{"compound": "amorphous oxide with a metal composition of In:Ga:Zn = 2:3:1", "system": "Zn atom (bonded to 4 O; 3.23 Å from the defect) at interstitial H (charge -1; as a hydroxyl; nearest metals Ga at 2.5 Å, In at 2.7 Å, Ga at 2.9 Å, In at 2.9 Å and Ga at 3.1 Å)", "method": "r²SCAN", "remark": "not checked against measurements; a learned potential made the glass; metals trap two of the electrons, and in HSE06 such forms are almost never as stable as charge +1; without the cell's charged background, about 0.2 eV higher per unit of positive charge; with the core hole its sign may differ", "initial-state Zn 1s binding-energy shift (relative to its element's mean in the defect-free film) [eV]": -0.45, "initial-state Zn 1s binding-energy shift (relative to the same atom without the defect) [eV]": -0.02}